- monoclinic hafnium(IV) oxide in P2_1/c, Ag_{Hf} center, charge 0, spin 1/2, about C1 symmetry, nucleus: O with 3 Hf at 2.07 to 2.15 Å, 2.68 Å from the atom with the most spin: PBEsol on HSE06 geometries isotropic ¹⁷O hyperfine coupling a -2.47 MHz, axial ¹⁷O hyperfine coupling b (A∥ = a + 2b) -5.87 MHz, quadrupole coupling eQVzz/h of ¹⁷O 0.98 MHz, net spin on the atom (in its Voronoi cell) 0.036 electrons